At the r2SCAN on HSE06 geometries level, a defect pair of Ge replacing Y and an O interstitial in cubic yttria (Ia3̄) (charge +2, spin 1/2, on the Y site with 6 O at a mean 2.28 Å, about C1 symmetry, nucleus: Y with 7 O at 2.23 to 2.54 Å, 2.26 Å from the atom with the most spin) (remark: the isotropic part lacks core polarization) shows an isotropic ⁸⁹Y hyperfine coupling a of 5.31 MHz and an axial ⁸⁹Y hyperfine coupling b (A∥ = a + 2b) of 0.26 MHz.